Computed values

Task: estimate the r2SCAN-D4/SMD//B3LYP-D4 result for rupture of the Si–O bond of Si(OH)3-OSiH3 (a molecular model of SiO2) by F⁻-assisted water attack in aqueous medium (3 added explicit waters, c(etchant) = 1 mol/L, along the associative path) (remark: this method missed its lab check).
Answer: free energy of the pre-reaction complex with respect to the isolated reactants at 25 °C -3.5 kJ/mol, G(TS1) − G(separated reactants) for Si–O bond formation with H transfer at 25 °C 63.7 kJ/mol, free energy of the adduct intermediate relative to the isolated reactants at 25 °C 45.1 kJ/mol, Gibbs energy of the Si–O cleavage/H-transfer transition state TS2 at 25 °C relative to the reactants at infinite separation 59.8 kJ/mol and Gibbs free energy of the product complex relative to the separated reactants at 25 °C 5.0 kJ/mol